Simulation summary

When an O atom (bonded to 4 In; 2.97 Å from the defect) at an O vacancy (charge 0; the missing O was bonded to 2 In and 1 Ga; nearest metals In at 2.4 Å, In at 2.5 Å, Ga at 3.1 Å, Ga at 3.4 Å and In at 3.5 Å) in underdense amorphous InGaZnO4 of density 5.24 g/cm³ is calculated with LAK on r2SCAN geometries (remark: such values missed their lab check; a learned potential made the glass), the ¹⁷O quadrupole coupling C_Q (eQV_zz/h) is -2.44 MHz.